DFT results

Cu [Fm$\bar{3}$m, #225], ruthenium impurity atom on the (100) facet, unreconstructed, with the step along [011], on the vicinal (9 -1 1) surface with terraces 11.4 Å wide, one Ru per 7.6 Å of step, with Ru in place of a top-layer Cu atom in the terrace's middle by GGA-PBEsol → magnetic moment of Ru 0.4 μB